According to mBEEF, AlB2-type TiB2 [P6/mmm] has an electronic DOS in a window of about ±0.4 eV centered on the Fermi energy of 0.141 states/eV per atom.
At the HSE06 level, Au substituting for Pt in PtCuAl6 [Pmmm] (25% Au) (remark: doubtful: the k-mesh, or the interpolation on it, may be too coarse) shows an electronic DOS in a window of about ±0.4 eV centered on the Fermi energy of 0.306 states/eV per atom.
At the r2SCAN level, a neutral missing platinum atom (V_Pt) (next to 4 Ga and 8 Pt) in HfPt6Ga intermetallic [P4/mmm] (32-atom supercell) shows an electronic DOS in a window of about ±0.4 eV centered on the Fermi energy of 0.433 states/eV per atom.
According to vdW-DF3-opt1, a neutral interstitial copper atom (Cu_i) in MoS3SeV [Pmm2] (24-atom supercell) has an electronic DOS in a window of about ±0.4 eV centered on the Fermi energy of 0.448 states/eV per atom.
At the r²SCAN+SOC level, a neutral Cu-on-Ir antisite (next to 12 Ir) in Ir3Cu [P4/mmm] (32-atom cell) shows an electronic DOS in a window of about ±0.4 eV centered on the Fermi energy of 0.843 states/eV per atom.
At the OFR2 level, VNi2Al intermetallic [P4/mmm] shows an electronic DOS in a window of about ±0.4 eV centered on the Fermi energy of 0.896 states/eV per atom.
At the r2SCAN level, a nickel substitutional on cobalt (Ni_Co) (11-fold site) in manganese cobalt phosphide (MnCo6P4) [P-6m2] (Ni doping level: 5.56%) shows an electronic DOS in a window of about ±0.4 eV centered on the Fermi energy of 0.474 states/eV per atom, a spin polarisation of the electronic states near the Fermi level of -22.92 %, a total spin moment per cell of 14.35 μ_B and a largest on-site spin moment of 3.951 μ_B.
At the r²SCAN-L level, a lead substitutional on silicon (Pb_Si) in hafnium silicide (Hf5Si3) [P63/mcm] (substitution level 1/12) shows an electronic DOS in a window of about ±0.4 eV centered on the Fermi energy of 0.506 states/eV per atom.